First-principles data

1. L12 TiAl3 in Pm-3m, Zn substituting for Al, 1 in 24: r2SCAN unit cell dimension a 3.951 angstrom, doped-site bond distance d_avg, averaged over the 12 nearest neighbours 2.788 angstrom, lattice volume change on a per-atom basis -0.376 %